DFT results

| Formula | Theory | d_min (film–substrate) [Å] |
|---|---|---|
| cubic C(111) grown on trigonal CaI2(0001) | r2SCAN+rVV10 | 3.18 |